Cu1 Pd5 (Cmmm, orthorhombic), under biaxial strain of -0.75% in the (001) plane by MEAM (force field) => atomic volume 14.0 Å^3/atom
Pd5Bi (Cmme), +1.5% uniaxial strain along [100] by DFT-PBEsol => density of electronic states g(E) within roughly 0.4 eV on either side of the Fermi level 0.783 states/eV per atom, ΔE vs. the undeformed cell 1.283 meV/atom, σ (uniaxial, tension positive) 1.655 GPa
Mn3 Ni5 (Cmmm, orthorhombic) by SOGGA => calculated bandgap 0.00 eV
Al2 C1 La2 Mn2 (C2/m, monoclinic) by MACE-MPA-0 (machine-learned potential) => Voigt–Reuss–Hill shear modulus 23.92 GPa, E_VRH 63.08 GPa, Poisson's ratio ν_H in the Hill approximation 0.319, polycrystalline P-wave velocity 4.041 km/s, transverse elastic wave velocity in the polycrystal 2.085 km/s, θ_D^el 257.9 K
B1 Ga1 V4 (P4/mcc, tetragonal) by v2-sregTM => density of electronic states g(E) within roughly 0.4 eV on either side of the Fermi level 0.655 states/eV per atom
Ag3 Al1 Co1 Ti3 (C222, orthorhombic) by DFT-r2SCAN => density of electronic states g(E) within roughly 0.2 eV on either side of the Fermi level 0.696 states/eV per atom, spin polarisation of the electronic states near the Fermi level 12.49 %, maximum local spin moment 1.389 Bohr magnetons
Al2 Au2 Sr1 (P4/nmm, tetragonal) by DFT-r2SCAN => ΔH_f -0.70 eV/atom
Rh1 Ta3 (Cmcm, orthorhombic) by DFT-HSE06 => atomic volume 16.7 Å^3/atom
I6 Na2 Rb1 Tl3 (C2/m, monoclinic) by DFT-PBEsol => ΔH_f -1.10 eV/atom
Au1 Ca2 Mg1 N1 (P4/mmm, tetragonal) by DFT-PBEsol => atomic volume 19.4 Å^3/atom
B1 La1 Pd3 (Pm-3m, cubic) by DFT-HSE06 => density of electronic states g(E) within roughly 0.2 eV on either side of the Fermi level 0.667 states/eV per atom
HgCl₂ (mercury dichloride) (Pnma, orthorhombic) by HLE17 => calculated direct gap E_g,dir 3.555 eV [experiment: band gap = 4.4 eV]
hcp Mg (P63/mmc), +3% biaxial strain in the (0001) plane, other dimensions held by PET-OMat-S (machine-learned potential) => lowest optical-branch frequency at the BZ center (negative for an imaginary mode) 127.4 cm⁻¹
Ti2W3 (R-3m) by PBEsol+DMFT => calculated bandgap 0.00 eV
Zr2CoPd3Ge3 (Amm2) by DFT-HSE06 => calculated bandgap 0.00 eV
Al1 Cu3 La2 Sn4 (P-4m2, tetragonal) by DFT (LDA) => atomic volume 20.8 Å^3/atom